Simulation summary

Compound, Symmetry, Functional, Result, experimental value
BiCoO3, Pnma, DFT-r2SCAN, density 9.63 g/cm³; crystal binding energy relative to isolated atoms 4.31 eV per atom, -
cadmium silicon phosphide chalcopyrite, -, DFT-r2SCAN, density 3.97 g/cm³; energy relative to competing phases -114 meV/atom; crystal binding energy relative to isolated atoms 3.42 eV per atom, density = 4 g/cm³ (chalcopyrite)
monazite-type yttrium phosphate, -, DFT-r2SCAN, density 4.49 g/cm³; energy relative to competing phases 37 meV/atom; crystal binding energy relative to isolated atoms 6.39 eV per atom, "YPO4 (xenotime (zircon type), I41/amd): density = 4.307 g/cm³ (299 K, X-ray density, X-ray diffraction)"
monoclinic Mn3Al2B2, "P2/m, monoclinic", DFT-r2SCAN, density 5.29 g/cm³; energy relative to competing phases 46 meV/atom; crystal binding energy relative to isolated atoms 4.51 eV per atom; total DOS at the Fermi energy 0.41 per eV per atom, -
ZnSe2, P-421m, DFT-r2SCAN, density 4.81 g/cm³; energy relative to competing phases 97 meV/atom; crystal binding energy relative to isolated atoms 2.65 eV per atom, -
trigonal Ge2As2Se5, "P-3m1, trigonal", rev-vdW-DF2, density 5.58 g/cm³; energy relative to competing phases 8 meV/atom, -
orthorhombic Ba2MgIr4Ge4, "Cmcm, orthorhombic", r2SCAN+rVV10, density 9.91 g/cm³; energy relative to competing phases -14 meV/atom; crystal binding energy relative to isolated atoms 5.48 eV per atom; total DOS at the Fermi energy 0.40 per eV per atom, -
hexagonal NaHg2O2I, "P6222, hexagonal", r2SCAN+rVV10, density 7.63 g/cm³; energy relative to competing phases -28 meV/atom; crystal binding energy relative to isolated atoms 2.45 eV per atom, -
tetragonal Al2SiO5, "I41/amd, tetragonal", DFT-r2SCAN, density 3.39 g/cm³; energy relative to competing phases 16 meV/atom; crystal binding energy relative to isolated atoms 6.44 eV per atom, "Al2SiO5 (andalusite, Pnnm): density = 3.145 g/cm³ (natural chiastolite, crystal density)"
orthorhombic AgHg2BS4, "Pmn21, orthorhombic", DFT-r2SCAN, density 6.47 g/cm³; energy relative to competing phases 31 meV/atom; crystal binding energy relative to isolated atoms 2.99 eV per atom, -
trigonal BiAs2Te3, "P-3m1, trigonal", r2SCAN+rVV10, density 7.03 g/cm³; energy relative to competing phases 63 meV/atom; crystal binding energy relative to isolated atoms 2.75 eV per atom; total DOS at the Fermi energy 0.05 per eV per atom, -
orthorhombic Th5SiS4, "Immm, orthorhombic", DFT-r2SCAN, density 8.99 g/cm³; energy relative to competing phases 7 meV/atom; crystal binding energy relative to isolated atoms 6.42 eV per atom; total DOS at the Fermi energy 0.58 per eV per atom, -
monoclinic P2Te2O9, "Cc, monoclinic", r2SCAN+rVV10, density 4.57 g/cm³; energy relative to competing phases -25 meV/atom; crystal binding energy relative to isolated atoms 4.71 eV per atom, -
HoRh3Ge7, R-3c, r2SCAN+rVV10, density 8.98 g/cm³; energy relative to competing phases 2 meV/atom; total DOS at the Fermi energy 0.18 per eV per atom, -
tetragonal CdZn3S4, "I-42m, tetragonal", r2SCAN+rVV10, density 4.40 g/cm³; energy relative to competing phases 10 meV/atom; crystal binding energy relative to isolated atoms 3.24 eV per atom, -
monoclinic Zn2Ge2AsP3, "C2, monoclinic", DFT-r2SCAN, density 4.49 g/cm³; energy relative to competing phases 4 meV/atom; crystal binding energy relative to isolated atoms 3.24 eV per atom, -